Simulation summary

compound & case & functional & remark & ¹⁷O a$_{iso}$ [MHz] & ¹⁷O hyperfine tensor eigenvalue closest to zero [MHz] & intermediate-magnitude principal value of the ¹⁷O hyperfine tensor [MHz] & oxygen-17 principal hyperfine parameter A of largest magnitude [MHz] \\
\hline
amorphous InGaZnO$_{4}$ with a low mass density of 4.75 g cm⁻³ & O atom (neighbours Ga at 1.83 Å (which has 3 O), Ga at 1.91 Å (4 O), In at 2.17 Å (5 O); 3.24 Å from the defect) at an O vacancy (charge +1; the missing O was bonded to 1 In and 1 Ga; nearest metals Ga at 1.9 Å, In at 1.9 Å, In at 3.2 Å, Zn at 3.5 Å and Zn at 3.9 Å) & HSE06 on r2SCAN geometries & not checked against measurements; a learned potential made the glass; this form is never the stable one in HSE06 & -40.4 & -29.3 & -30.0 & -62.1 \\